Simulation summary

SCAN run on Ta3Al2C in P4132, carbon-site germanium, 1-in-4 replacement (remark: doubtful: it includes the strain energy of another functional's geometry) finished: substitutional energy = 3.1 eV
GW (G₀W₀@r²SCAN) run on BeCu2SnTe4 in I-4, tellurium-site sulfur, 1-in-16 replacement finished: theoretical largest spacing between adjacent energy levels near the Fermi level = 0.447 eV, theoretical energy gap between occupied and unoccupied states = 0.447 eV
r²SCAN run on V2CuPtPd12 in I4/mmm finished: heat of formation = -0.2 eV/atom
HSE run on Ta3Al2 in P4/mbm, (1 0 0) slab, thickness t = 17.3 Å (remark: doubtful: it includes the strain energy of another functional's geometry) finished: surface energy per unit area = 3.0 J/m^2
mTASK run on dittmarite-type KH2MnPO5, (1 0 0) slab, thickness t = 5.7 Å (remark: not the ground state) finished: net spin moment = 0.5 μB/atom
r²SCAN+D4 run on SbSeCl in P63mc, selenium-site tellurium, 1-in-18 replacement finished: substitutional energy = 0.2 eV
r²SCAN run on Sc6PtSn2 in P31m, tin-site antimony, 1-in-12 replacement finished: length of lattice vector a = 7.982 Å, c-axis lattice parameter = 3.680 Å, avg. dopant–NN distance (9 neighbors) = 3.043 Å, ΔV_atom/V_atom = -0.032 %
HSEsol run on Y2S2Se in Immm, (1 0 0) slab, thickness t = 12.0 Å finished: electron affinity = 3.0 eV
r²SCAN run on InRhF6 in R-3, Ni substituting for Rh, 1 in 4 finished: length of lattice vector a = 5.045 Å, c-axis lattice parameter = 14.14 Å, avg. dopant–NN distance (6 neighbors) = 1.961 Å, ΔV_atom/V_atom = -0.248 %
SevenNet-l3i5 (machine-learned potential) run on ScMnRh2 in Fm-3m finished: volume per atom = 16 Å3/atom
HISS run on wurtzite GaN in P63mc, Eu substituting for Ga, 1 in 18 finished: theoretical energy gap between occupied and unoccupied states = 3.670 eV, total magnetization of the cell = 6 μ_B, largest atomic spin magnetic moment = 5.931 μ_B
MACE-MPA-0 (machine-learned potential) run on SrIrO3 in P63mc finished: heat of formation = -1.7 eV/atom
GGA-PBEsol run on Zr2CrTi3 in P63/mmc finished: electronic density of states near the Fermi level (within about 0.4 eV) = 1.429 states/eV per atom, Γ-point frequency of the computational cell's topmost phonon branch = 299.8 cm^-1
HISS run on Au3Sb2, (0001) film, about 8 Å thick, with Cu for the outermost Au (remark: doubtful) finished: electronic density of states near the Fermi level (within about 0.2 eV) = 0.375 states/eV per atom
HSEsol run on NiPtBi2O8 in P2/m, bismuth-site tin, 1-in-4 replacement finished: total magnetization of the cell = 2.986 μ_B, largest atomic spin magnetic moment = 1.451 μ_B
r²SCAN run on Ru3Ir2NiAl2 in P4/mmm, (1 1 0) slab, thickness t = 7.7 Å finished: electronic density of states near the Fermi level (within about 0.2 eV) = 1.004 states/eV per atom
r²SCAN run on Pt3Cu2Al10 in I4/mmm finished: electronic density of states near the Fermi level (within about 0.4 eV) = 0.346 states/eV per atom
GGA-PBEsol run on Pd8SbTe2 in C2/m, (100) surface, 14.2 Å film finished: theoretical bandgap = 0.0 eV
r²SCAN run on NaGa5S9 in P1, middle pair finished: theoretical largest spacing between adjacent energy levels near the Fermi level = 2.007 eV, theoretical energy gap between occupied and unoccupied states = 2.007 eV
r²SCAN run on Sc2Rh4Cu2B in I4/mmm, boron-site aluminum, 1-in-4 replacement finished: electronic density of states near the Fermi level (within about 0.4 eV) = 0.346 states/eV per atom
r²SCAN+rVV10 run on RuCo2Cu in I-4m2, neutral ruthenium antisite on the copper site, 36-atom supercell, referenced to the pure elements finished: E_form = 0.6 eV
rev-vdW-DF2 run on α-lead(II) oxide in P4/nmm, lead-site arsenic, 1-in-16 replacement (remark: doubtful) finished: substitutional energy = 1.2 eV
r²SCAN run on Cr12IrRh3 in Fm-3 (remark: doubtful: a missing or small moment may come from starting with too little spin, or none) finished: heat of formation = 0.3 eV/atom
HSE run on MgIn7La4Pt2Li2 in P1 (remark: doubtful: it includes the strain energy of another functional's geometry) finished: heat of formation = -0.7 eV/atom